DFT results

| Compound | Space group | Case | Method | Remark | Result |
|---|---|---|---|---|---|
| Tl2PbHfSe4 | C2/c | neutral lead-on-thallium antisite (PbTl), simulation box of 32 atoms | DFT (PBEsol) | doubtful | net μ_spin per cell 0.304 μB; maximum spin magnetic moment on a single atom 0.047 μB |
| Nb3W4(10-11) surface | R-3m | thickness t = 7.7 Å | DFT (PBEsol) | - | density of electronic states g(E) within roughly 0.2 eV on either side of the Fermi level 0.877 states/eV per atom |
| Hf4MoC5 | R-3m | neutral carbon interstitial (C_i), simulation box of 30 atoms | DFT (PBEsol) | - | density of electronic states g(E) within roughly 0.4 eV on either side of the Fermi level 0.227 states/eV per atom |
| Ta3Au2 | I4/mmm | neutral Au vacancy, 25-atom cell | r2SCAN+SOC | - | density of electronic states g(E) within roughly 0.4 eV on either side of the Fermi level 0.590 states/eV per atom |
| CrPd14Te | P4/mmm | neutral vacancy on the palladium sublattice (VPd) (site 1 of 5), simulation box of 32 atoms | r2SCAN+rVV10 | - | density of electronic states g(E) within roughly 0.4 eV on either side of the Fermi level 1.134 states/eV per atom; spin polarisation near the Fermi level 22.51 %; maximum spin magnetic moment on a single atom 3.505 μB |
| NbW3Mo2 | P4/mmm | (101) surface, 12.0 Å film | SG4 | doubtful: it includes the strain energy of another functional's geometry | surface energy 3.8 J m-2 |
| Sc2Pd2Ag | P4/mbm | - | SOGGA | doubtful: it includes the strain energy of another functional's geometry | ΔHf -0.6 eV/atom |
| TaMoS2Te2 | Pm | isolated sheet, thickness 1 layer | DFT-LDA | doubtful | work function φ 5.1 eV |
| AuCu5(10-10) surface | P-62m | thickness t = 11.7 Å | r2SCAN meta-GGA | - | density of electronic states g(E) within roughly 0.2 eV on either side of the Fermi level 0.271 states/eV per atom |
| CaYS2 | P63/mmc | (11-20) surface, 7.7 Å film | HSE06 hybrid DFT | - | calculated VBM–CBM gap 0.0 eV |
| Au7Ag6 | R-3m | - | r2SCAN meta-GGA | - | ΔHf 0.0 eV/atom |
| L12 VPt3 | - | yttrium substituting for vanadium (Y_V), on 1 of 8 sublattice sites | r2SCAN meta-GGA | - | substitution energy E_sub -1.6 eV |